C$_{6}$Mn$_{20}$W$_{3}$ in R-3m
functional: r2SCAN
net magnetization: 0.00 μ_B/atom

BiF$_{6}$Sr in R-3m
functional: r2SCAN+rVV10
net magnetization: 0.11 μ_B/atom

BaV3O8 in P-1
functional: r2SCAN+U
net magnetization: 0.08 μ_B/atom

Ba$_{3}$O$_{5}$TeYb$_{2}$ in P4/mmm
functional: r2SCAN
net magnetization: 0.00 μ_B/atom

CoPd2Te2 in Ibam
functional: r2SCAN
net magnetization: 0.00 μ_B/atom

O$_{4}$TaV in I4$_{1}$md
functional: r2SCAN+U
net magnetization: 0.33 μ_B/atom

F$_{6}$NiV in P-1
functional: r2SCAN+U
net magnetization: 0.00 μ_B/atom

Cu2CoSiO5 in C2/m
functional: r2SCAN+U
net magnetization: 0.00 μ_B/atom

CrO$_{8}$Sr$_{4}$Ta in Cmmm
functional: r2SCAN+U
net magnetization: 0.00 μ_B/atom

B$_{7}$ClCu$_{3}$O$_{13}$ in F-43c
functional: r2SCAN
net magnetization: 0.00 μ_B/atom

ericlaxmanite (As$_{2}$Cu$_{4}$O$_{9}$)
functional: r2SCAN
net magnetization: 0.00 μ_B/atom

Li2RuF6 in P42/mnm
functional: r2SCAN
net magnetization: 0.00 μ_B/atom

La$_{2}$NiO$_{6}$Sn in P2$_{1}$/c
functional: r2SCAN+U
net magnetization: 0.00 μ_B/atom

CaMn$_{2}$O$_{6}$Sn in R3
functional: r2SCAN+U
net magnetization: 0.80 μ_B/atom

MnGa4 in Im-3m
functional: r2SCAN
net magnetization: 0.00 μ_B/atom

MnUO$_{4}$ (manganese monouranate) in Imma
functional: r2SCAN+U
net magnetization: 0.83 μ_B/atom